Q: What does r2SCAN give for Sn_Si–C_Si in α-quartz silica [P3_221, #154] (q = 0) (remark: such values missed their lab check)?
A: The initial-state O 1s binding-energy shift from the perfect crystal (one atom 0.8 Å from the defect's centre) is 0.67 eV, the initial-state O 1s binding-energy shift from the perfect crystal (one atom 1.9 Å from the defect's centre) is 0.67 eV, the initial-state O 1s binding-energy shift from the perfect crystal (one atom 2.5 Å from the defect's centre, the lower in value of 2 sorts there) is 0.02 eV, the initial-state O 1s binding-energy shift from the perfect crystal (one atom 2.5 Å from the defect's centre, the higher in value of 2 sorts there) is 0.56 eV, the initial-state O 1s binding-energy shift from the perfect crystal (one atom 2.6 Å from the defect's centre) is 0.54 eV and the initial-state O 1s binding-energy shift from the perfect crystal (one atom 2.9 Å from the defect's centre) is 0.01 eV.